monoclinic CaCdBi2S4Br2 (space group C2/m, no. 12); MS-B86bl; ΔE_mix vs. C2/m CaBiS2Br and C2/m CdBiS2Br -13.90 meV atom⁻¹